[RPBE] C diffusion along the Σ9 (114)[1-10] symmetric tilt grain boundary in bcc W (remark: the same calculation in r2SCAN missed its lab check): segregation energy relative to the most stable site in bulk W (negative = favourable) = -2.89 eV